r2SCAN+rVV10 run on otherwise H-passivated Si(001)-2×1 surface with non-rebonded SB steps, reaction Ge2H6(g) → Ge2H5* + H* (dissociative adsorption) at two neighbouring atoms of a step's edge (bare Si and bare Si), 4.73 nm² cell finished: ZPE contribution to the surface reaction barrier Ea, referenced to the adsorbed reactant = -0.04 eV, ZPE contribution to the saddle-point energy relative to the separated reactants = -0.04 eV, change in the pre-reaction adsorption energy on including ZPE = 0.01 eV, ΔE_ZPE of the product state, referenced to the separated reactants = 0.04 eV
r2SCAN+rVV10 run on α-cristobalite SiO₂(101) with 4.9 single Si-OH groups per nm², reaction O-SiH2(NHtBu)* + NH3 → O-SiH2(NH2)* + tBuNH2 (co-reactant's ligand exchange; following O-H* + SiH2(NHtBu)2 → O-SiH2(NHtBu)* + tBuNH2; the grafted Si is bonded to one O of the surface), 1.63 nm² cell finished: ZPE contribution to the surface reaction barrier Ea, referenced to the adsorbed reactant = -0.03 eV, ZPE contribution to the saddle-point energy relative to the separated reactants = 0.08 eV, change in the pre-reaction adsorption energy on including ZPE = 0.11 eV, ZPE correction to the reaction energy, separated reactants → separated products = 0.09 eV